First-principles data

Calculations on NbSiO$_{4}$ [I4$_{1}$/amd] (temperature: 300) with r2SCAN meta-GGA yield a share of the heat-carrying phonons' scattering that is by four-phonon collisions at 300 K by the Boltzmann equation in r2SCAN of 5.7 % and a free path beyond which half of the heat is carried at 300 K by the Boltzmann equation in r2SCAN of 56.1 nm.

Calculations on Cs2BiVO6 [Pnma] (temperature: 300) with r2SCAN meta-GGA yield a share of the heat-carrying phonons' scattering that is by four-phonon collisions at 300 K by the Boltzmann equation in r2SCAN of 17.0 % and a free path beyond which half of the heat is carried at 300 K by the Boltzmann equation in r2SCAN of 3.5 nm.

Calculations on Ba9AgCd4Sb9 [Pmc21] (temperature: 300) with r2SCAN+rVV10 yield a share of the heat-carrying phonons' scattering that is by four-phonon collisions at 300 K by the Boltzmann equation in r2SCAN of 8.1 % and a free path beyond which half of the heat is carried at 300 K by the Boltzmann equation in r2SCAN of 20.2 nm.

Calculations on TlIn(PO$_{4}$)F [Pna2$_{1}$] (temperature: 300) with r2SCAN meta-GGA yield a share of the heat-carrying phonons' scattering that is by four-phonon collisions at 300 K by the Boltzmann equation in r2SCAN of 21.4 % and a free path beyond which half of the heat is carried at 300 K by the Boltzmann equation in r2SCAN of 0.7 nm.

With r2SCAN meta-GGA, we obtain for Sm$_{2}$BeO$_{4}$ [Pna2$_{1}$] (temperature: 300) a share of the heat-carrying phonons' scattering that is by four-phonon collisions at 300 K by the Boltzmann equation in r2SCAN of 15.0 % and a free path beyond which half of the heat is carried at 300 K by the Boltzmann equation in r2SCAN of 1.7 nm.

With r2SCAN meta-GGA, we obtain for TiTaOs4AlSi [P4/mmm] (temperature: 300) a share of the heat-carrying phonons' scattering that is by four-phonon collisions at 300 K by the Boltzmann equation in r2SCAN of 4.2 % and a free path beyond which half of the heat is carried at 300 K by the Boltzmann equation in r2SCAN of 44.1 nm.

With r2SCAN meta-GGA, we obtain for Ge$_{17}$Se$_{3}$ [Pmma] (temperature: 300) a share of the heat-carrying phonons' scattering that is by four-phonon collisions at 300 K by the Boltzmann equation in r2SCAN of 13.4 % and a free path beyond which half of the heat is carried at 300 K by the Boltzmann equation in r2SCAN of 28.5 nm.

Calculations on Ni$_{5}$Al$_{6}$O$_{14}$ [P2/m] (temperature: 300) with r2SCAN meta-GGA yield a share of the heat-carrying phonons' scattering that is by four-phonon collisions at 300 K by the Boltzmann equation in r2SCAN of 4.2 % and a free path beyond which half of the heat is carried at 300 K by the Boltzmann equation in r2SCAN of 42.0 nm.

Calculations on InGe$_{2}$As [Pmm2] (temperature: 300) with r2SCAN+rVV10 yield a share of the heat-carrying phonons' scattering that is by four-phonon collisions at 300 K by the Boltzmann equation in r2SCAN of 11.7 %, a free path beyond which half of the heat is carried at 300 K by the Boltzmann equation in r2SCAN of 226.7 nm and a rise in the lattice thermal conductivity in r2SCAN with dispersion forces at 300 K with one isotope of each element of 2.3 %.

Calculations on ZrTiRu4Sn2 [P4/mmm] (temperature: 300) with r2SCAN meta-GGA yield a share of the heat-carrying phonons' scattering that is by four-phonon collisions at 300 K by the Boltzmann equation in r2SCAN of 6.0 % and a free path beyond which half of the heat is carried at 300 K by the Boltzmann equation in r2SCAN of 37.6 nm.

With r2SCAN meta-GGA, we obtain for Al8Si15As9 [P-4m2] (temperature: 300) a share of the heat-carrying phonons' scattering that is by four-phonon collisions at 300 K by the Boltzmann equation in r2SCAN of 11.0 % and a free path beyond which half of the heat is carried at 300 K by the Boltzmann equation in r2SCAN of 160.9 nm.

With r2SCAN meta-GGA, we obtain for LuAgV$_{2}$Te$_{4}$ [P2$_{1}$/m] (temperature: 300) a share of the heat-carrying phonons' scattering that is by four-phonon collisions at 300 K by the Boltzmann equation in r2SCAN of 12.6 % and a free path beyond which half of the heat is carried at 300 K by the Boltzmann equation in r2SCAN of 24.7 nm.